DFT (PBEsol) gives Bi1 Sb1 Te3 in No. 71 an energy of formation of 0.0 eV/atom.
DFT-LDA predicts that WN in P63mc (+2% uniaxial strain along [0001], other dimensions held) has a density of states within about 0.4 eV of the Fermi level of 0.415 states/eV per atom.
rigid-ion Morse (force field) gives Ge2 Mg1 O6 Zn1 in No. 146 (P = 6 GPa) a volume of 10 Å³/atom.
optB88-vdW gives Fe1 Mn2 Pd1 in No. 123 (in the Mn2FeNi lattice) a density of states at the Fermi level of 0.924 states/eV per atom, a mean Fermi velocity of 2.709 10⁵ m/s, a spin polarisation near the Fermi level of 26.74 % and a largest spin moment on one atom of 2.999 μB.
PET-OMat-S (machine-learned potential) predicts that MgP2W2O10 in P1 has a bulk modulus of 81 GPa.
MACE-MPA-0 (machine-learned potential) predicts that Sn2Ge5Si in P3m1 (+2.4% shear strain between [0001] and [11-20]) has an energy relative to the unstrained cell of 1.229 meV/atom and a shear stress of 0.636 GPa.
As measured, unstrained TiO2 (rutile, P42/mnm) has a smallest direct gap of 3.2 eV. DFT (PBE) predicts that rutile TiO2 in No. 136 (uniaxial strain ∥ [001]: -1%) has a calculated smallest direct gap of 1.851 eV.
DFT (PBEsol) gives PbSbAsO6 in P312 (+2.4% biaxial strain in the (0001) plane) an energy relative to the unstrained cell of 13.83 meV/atom and a mean in-plane stress, positive in tension of 6.681 GPa.